DFT results

With r2SCAN meta-GGA, we obtain for the (010) surface of CrB-type NbB (Cmcm) an E_vac − EF of 3.92 eV. In experiments on NbB (Cmcm), the work function is 3.61 eV (298 K). With r2SCAN meta-GGA, we obtain for LaMgSn (112) (Pnma) an E_vac − EF of 3.42 eV. With r2SCAN meta-GGA, we obtain for the (213) surface of TaRe2 (I4/mmm) an E_vac − EF of 4.37 eV. Calculations on BaAg2O4 (110) (I41/a) with r2SCAN meta-GGA yield an E_vac − EF of 5.03 eV.